{"compound": "4H-SiC", "system": "(S(C)–N(i)) defect complex, 4H phase, q = -1, C lattice site with 4 C–Si distances of 1.88–1.90 Å", "method": "r²SCAN", "mean Bader charge per atom for 2 C atoms lying 3.8 Å from the defect center [e]": -2.73, "q_Bader(C) for one atom 4.1 Å from the defect center [e]": -2.74, "mean Bader charge per atom for 2 C atoms lying 4.6 Å from the defect center [e]": -2.70}
{"compound": "InP", "system": "(C(P)–P(In)) defect complex, charge -1, C3v symmetry, local vibrational mode: the 2nd highest of 6, 2-fold degenerate", "method": "RPBE at r2SCAN's lattice", "harmonic frequency calculated in the 64-atom host supercell with one k-point [cm-1]": 423}
{"compound": "a Si dangling bond (backed by one Ge, one O and one Si) near the interface of HfO2/SiO2 on Si0.5Ge0.5(001) strained to Si", "system": "0.4 Å into the Si0.5Ge0.5 from interface 4, the lower (001) face of Si0.5Ge0.5 against SiO2, total charge 0, reaction: Si-H + H2O → Si-OH + H2", "method": "HSE", "remark": "one path at one site in one model; the molecule starts bonded to another atom; not checked against measurements", "activation barrier in the forward direction [eV]": 2.39}
{"compound": "Al4Sb3As", "space_group": "P-43m", "system": "interstitial Cr, an ordered alloy, in the growth that favours it most, with chemical potentials relative to the elements of -0.13 eV for Cr", "method": "r2SCAN+rVV10 with HSE06 band edges", "remark": "a lower state may be missing; not checked against measurements", "E_f(q = +2, EF = E_VBM) [eV]": 0.48, "E_f(q = +1, EF = E_VBM) [eV]": 0.72, "defect formation energy with EF halfway between the VBM and CBM [eV]": 1.43}
{"compound": "amorphous HfAl2O5", "system": "reaction Hf-O + H2 → Hf-H + H-O of one molecule with one Hf-O bond, at one 2.07 Å bond picked for a low product, with the attacked Hf bonded to 7 O, and the leaving O to 2 Al and 1 Hf at angles of 103° and 104° to the bond", "method": "PBE0-D3(BJ) on r2SCAN+rVV10 geometries", "remark": "a learned potential made the glass", "calculated Eg (Γ point, unreacted cell without the molecule) [eV]": 6.57, "calculated zone-center band gap of the supercell with the intact molecule next to the reaction site [eV]": 6.67}
{"compound": "RhSi", "space_group": "Pnma", "system": "vacancy-mediated migration of Au, Si-site species + V_Si pair, cell setting with b < a < c", "method": "RPBE on r2SCAN geometries", "remark": "not checked against measurements; activation energies built on it missed their lab check", "Em along [010] [eV]": 0.82, "upper bound on the migration barrier for three-dimensional diffusion [eV]": 1.90, "E_saddle,max (solute hops) − E_min (solute–vacancy pair) [eV]": 0.16}
{"compound": "the reaction cyclo[C(CH3)(SiI3)CHCHCHCH]* → (MeCp)* + SiI3* on Si-terminated HfSi(210) (axes b < c < a)", "method": "harmonic transition-state theory on optB88-vdW//rev-vdW-DF2", "remark": "the same calculation in rev-vdW-DF2 missed its lab check on barriers; an adsorbate has partly split; it probably has a faster way to split; further bonds break past the saddle", "log10 of the forward rate constant in s⁻¹ at 200 °C": 9.1, "log10 of the forward rate constant in s⁻¹ at 300 °C": 9.9, "log10 of the forward rate constant in s⁻¹ at 400 °C": 10.5, "300 °C reverse rate constant per site at unit coverages, log10(k/s⁻¹)": -7.5}
{"compound": "regular Si-O bond adjacent to the HfO2/Si(001) interface", "system": "0.1 Å into the Si from interface 2, the lower (001) face of Si against HfO2, total charge 0, reaction: Si-O + H2 → Si-H + H-O", "method": "RPBE + transition-state theory with a kT/h prefactor", "remark": "one path at one site in one model; the products have a lower arrangement; not checked against measurements", "log10 k_−1 (k_−1 in s⁻¹, reverse step, ZPE-corrected) at 125 °C": 7.1, "log10 k_−1 (k_−1 in s⁻¹, reverse step, ZPE-corrected) at 400 °C": 9.7}
{"compound": "GaP", "system": "W(Ga) center, charge +1, spin 1, about Td symmetry, nucleus: P with 4 Ga at 2.35 to 2.37 Å, 4.54 Å from the atom with the most spin, mean of 12 alike", "method": "HSE", "remark": "the isotropic part lacks core polarization", "A_iso(³¹P) [MHz]": 1.63, "³¹P dipolar HFC A_dip (A∥ = A_iso + 2A_dip) [MHz]": -0.46}
{"compound": "wurtzite GaN", "space_group": "P63mc", "system": "Ca on Ga's site next to Ca on Ga's site, charge -1, spin 1/2, about Cs symmetry, nucleus: Ca with 4 N at 2.20 to 2.24 Å, part of the defect, 2.24 Å from the atom with the most spin", "method": "DD-PBE0 on HSE06 geometries", "⁴³Ca nuclear quadrupole coupling constant [MHz]": -3.08, "integrated spin magnetization in the atom's Voronoi volume [electrons]": 0.037}
{"compound": "clean Si(001)-2×1", "system": "band of the Si-C stretch of CH3 bonded to Si (one mode per cell) at the reacting site after the step SiH3CH3(g) → SiH2CH3* + H* (at the two atoms of one dimer (bare Si and bare Ge)), 2.4 nm² cell", "method": "r2SCAN+rVV10", "remark": "not checked against measurements; the product may have lower forms", "out-of-plane IR intensity per cell [km/mol]": 12}
{"compound": "reaction Si2H6* → SiH3SiH2* + H* on Si-terminated IrSi(011) (axes b < a < c) precovered with 2.5 CH2CHCH2 per nm²", "system": "A = 1.57 nm²", "method": "harmonic transition-state theory on RPBE//rev-vdW-DF2", "remark": "it may split as it lands; the saddle has no imaginary mode on a rigid slab; the saddle is mainly another motion than the bond's breaking; the reactant is unbound in this method, so this means little", "log10 of the forward rate constant in s⁻¹ at 200 °C": 6.8, "log10 of the forward rate constant in s⁻¹ at 300 °C": 7.6, "log10 of the forward rate constant in s⁻¹ at 400 °C": 8.1}
{"compound": "aqueous conversion of [VO(HPO4)(H2O)4] (octahedral, doublet, ligand bound by 1 phosphoryl O, protonated at phosphoryl O) to [VO(HPO4)(H2O)2] (square pyramidal, doublet, ligand bound by 2 phosphoryl O, protonated at phosphoryl O)", "system": "balanced by liquid water; ligand, in any protonation state: phosphate", "method": "ωB97M-V/SMD//B3LYP-D4 with 12 explicit outer waters and a learned potential's vibrations", "remark": "not checked against measurements; unsure by about 10 kJ/mol", "change in standard Gibbs free energy at 25 °C [kJ/mol]": 24.0}
{"compound": "a Ga dangling bond (backed by three N) near the interface of HfO2 on GaN(0001)", "system": "0.7 Å into the GaN from interface 1, the Ga face, (0001), of GaN against HfO2, total charge 0, reaction: Ga• + NH3 → Ga-NH2 + H", "method": "LC-ωPBE", "remark": "one path at one site in one model; the released atom ends up bonded, not free; the path may cross electronic states; an end point may not be fully relaxed; may include a change elsewhere in the stack; more than one step, with one saddle converged; the products have a lower arrangement; the end differs between HSE06 and r2SCAN; not checked against measurements", "backward barrier [eV]": 0.99}
{"compound": "α-AlF3(11-20)", "system": "ligand transfer F* + AlCl(CH3)2 → Cl* + AlF(CH3)2, which hands Cl to a top Al atom (originally bonded to 5 F), 1.39 nm² cell", "method": "RPBE//r2SCAN+rVV10", "remark": "r2SCAN+rVV10 missed its lab check on barriers; a higher saddle may lie on the way; a lower path may exist", "Ea from the adsorbed state [eV]": 0.39, "transition state energy with respect to the separated reactants [eV]": -0.53, "backward barrier from the adsorbed product state [eV]": 0.28}
{"compound": "initially bare β-Si3N4(10-10), after replacing 3.0 N per nm² by 3 Br each", "system": "reaction N(surface) + 3/2 Br2(g) → 3 Br(surface) + 1/2 N2(g), 1.32 nm² cell", "method": "RPBE//r2SCAN+rVV10", "remark": "not checked against measurements; a rebuilt layer, which a real surface needn't reach; this coverage is unstable against its neighbours, or a lower structure was missed", "mean reaction energy between zero coverage and this coverage [eV]": -4.13}
{"compound": "gaseous AsH(OiPr)2", "system": "name: diisopropoxyarsine", "method": "binary-encounter-Bethe (BEB) theory on G0W0 levels//ωB97X-D3(BJ)", "remark": "not checked against measurements", "total EI cross section (10 eV) [Å²]": 0.0344, "total EI cross section (12 eV) [Å²]": 0.680, "total EI cross section (15 eV) [Å²]": 2.94, "total EI cross section (20 eV) [Å²]": 8.47, "total EI cross section (30 eV) [Å²]": 16.7, "total EI cross section (50 eV) [Å²]": 23.5}
{"compound": "Hf(NH)Br4* → Hf(NH)Br3* + Br* on Hf/N-terminated HfN(100)", "method": "r2SCAN+rVV10//rev-vdW-DF2", "remark": "the same calculation in rev-vdW-DF2 missed its lab check", "forward activation barrier from the adsorbed reactant [eV]": 0.43}
{"compound": "one In atom filling a single Ti vacancy 3.8 Å beneath the Si/Ti-terminated (0001) facet of Ti5Si3", "method": "rev-vdW-DF2", "height h of In above the top atoms of the bare surface [Å]": -3.74, "In displacement from the ideal lattice site [Å]": 0.11, "r(In–nearest Ti) [Å]": 2.67, "r(In–nearest Si) [Å]": 2.70, "atoms-in-molecules (AIM) charge of indium [e]": -0.03, "max. host atom displacement [Å]": 0.15}
{"compound": "C on N's site near the interface of Si3N4 on the polar faces of GaN", "system": "3.9 Å into the GaN from interface 1, the Ga face, (0001), of GaN against Si3N4", "method": "HISS", "remark": "one site in one model; shallow levels aren't counted", "q(EF = E_VBM), GaN [e]": 0.00, "stable charge q at the GaN conduction-band edge Fermi level position [e]": -1}
{"compound": "elementary step CHCCHC* + * → CCHCC* + H* on Ir(100)", "method": "RPBE//rev-vdW-DF2", "forward activation barrier from the adsorbed reactant [eV]": 1.11}
{"compound": "Os", "space_group": "P63/mmc", "system": "solute Ti atoms", "method": "PBEsol on r2SCAN geometries", "remark": "the same calculation in r2SCAN missed its lab check on differences between solutes", "equilibrium activation energy for diffusion by the vacancy mechanism, relative to its most stable site [eV]": 6.63}
{"compound": "the reactant complex of the gas-phase abstraction Si(CH3)4 + O → Si(CH2)(CH3)3 + OH", "system": "triplet", "method": "ωB97X-D3(BJ)", "entropy difference ΔS vs. free reactants (298 K, 1 bar) [J/(mol K)]": -84.7, "Σq_Hirshfeld (atoms of reactant 1) [e]": -0.03, "net spin population (α − β) on the first reactant moiety": 0.03}
{"compound": "perovskite SrTiO3 with 6 Zr for Ti in 8 formula units", "system": "one quasi-random cell, stress-free, space group P21, pseudocubic axes a ≤ b ≤ c", "method": "DFT-LDA", "remark": "the same calculation in r2SCAN+rVV10 missed its lab check; the cell is polar, so this may be a frozen ferroelectric's response; omits the quantum motion that keeps real SrTiO3 non-polar", "soft-mode share of the a-axis lattice permittivity": 0.10}